Crystal	Space group	Method	Remark	ΔH_mix relative to Cs3K2AuBi2 (R-3m) and Cs3K2AgBi2 (R-3m) [meV/atom]
Cs6K4AgAuBi4	C2/m, monoclinic	HSE06	doubtful: it includes the strain energy of another functional's geometry	-0.296